Simulation summary

We ran PBEsol on the W(Ru)-V(Ru) associate in hexagonal close-packed Ru (in the lowest form on its migration path) (remark: a rival form or path lies close; this method missed its lab check) and found that its relaxation volume is -1.9 Å³.
When the In(Si)-Si(i) associate in diamond cubic Si (#227) (in its lowest form at each charge) is calculated with HSE06, the relaxation volume (charge +1, Fermi level at the valence band top) is 21.0 Å³, the relaxation volume (charge +1, Fermi level at the conduction band bottom) is 18.1 Å³, the slope of the formation energy with tensile biaxial strain in the (001) plane (charge +1, Fermi level at the valence band top) is -161 meV/%, the slope of the formation energy with tensile strain under uniaxial stress along [110] (charge +1, Fermi level at the valence band top, minimum over orientations) is -111 meV/% and the slope of the formation energy with tensile strain under uniaxial stress along [110] (charge +1, Fermi level at the valence band top, maximum over orientations) is -40 meV/%.